Simulation summary

When tetragonal (P42/nmc) HfO2 with Te on 12.5% of the cation sites (stress-free, one quasi-random Hf28Te4O64 cell) is calculated with HSE06 on r²SCAN+rVV10 geometries (remark: not checked against measurements; the tetragonal cell is distorted, and is tetragonal only on average), the theoretical band gap (counting any defect levels) is 4.90 eV.
We ran HSE06 on r²SCAN+rVV10 geometries on cubic (zinc blende) Al0.83Sc0.17N with compensating V_cation and V_N at 2.08% and 2.08% of their respective sublattices (stress-free, Al39Sc8N47 SQS supercell, one configuration) (remark: this method missed its lab check) and found that its theoretical band gap (counting any defect levels) is 1.52 eV.